Q: What does rev-vdW-DF2 give for CoCl2 (P-3m1)?
A: The net spin moment is 1.00 Bohr magnetons per atom.

Q: What does DFT-LDA give for monoclinic CuSn$_{2}$GeO$_{4}$ (Cm)?
A: The net spin moment is 0.00 Bohr magnetons per atom.